DFT results

WOI3 (P42/mnm); r2SCAN+U+rVV10; largest spin moment within a sphere 0.48 μB; mean spin splitting in the top 1 eV of filled states 0.018 eV; mean spin splitting in the bottom 1 eV of empty states 0.003 eV; best other order less best altermagnet 0.9 meV per magnetic atom
Zn2FeRh3O8 (R-3m); r2SCAN+U; largest spin moment within a sphere 4.00 μB
CrAl4 (I4/m); r2SCAN meta-GGA; largest spin moment within a sphere 2.77 μB
NaAg2GaF8 (C2/m); r2SCAN meta-GGA; largest spin moment within a sphere 0.55 μB